DFT results

formula; symmetry; functional; result
monoclinic Ba2HgAsSb; #11; r2SCAN meta-GGA; mean distance from As to its nearest neighbour 2.571 Å
monoclinic BeCdSn2Sb3As; #8; r2SCAN meta-GGA; "mean distance from As to its nearest neighbour 2.264 Å; mean distance from Sb to its nearest neighbour 2.465 Å"
triclinic ordered TaAs0.25P1.75; #1; r2SCAN meta-GGA; mean distance from As to its nearest neighbour 2.283 Å
Ba2SrIn2AsP3; Cm; HSE06 hybrid DFT; "mean distance from As to its nearest neighbour 2.587 Å; mean distance from P to its nearest neighbour 2.593 Å"